DFT results

K2Sc2ZrTe6 (C2/m, no. 12) / r2SCAN+rVV10 / calculated band gap: 0.63 eV
La2Te4SO14 (P-1, no. 2) / HSE06 / calculated band gap: 4.76 eV
ScRh2B3 (Cmcm, no. 63) / r²SCAN / calculated band gap: 0.00 eV
SrCa2WN4 (Pmn2_1, no. 31) / HSE06 / calculated band gap: 3.74 eV
Sr2Pd3Si (R-3m, no. 166) / HSE06 / calculated band gap: 0.00 eV
Li4FeIrO6 (C2, no. 5) / r2SCAN+U / calculated band gap: 0.26 eV
C12H11BrN2O2S (P-1) / HSE06 / calculated band gap: 2.78 eV
CrV3O8 (Cm) / HSE06 / calculated band gap: 0.70 eV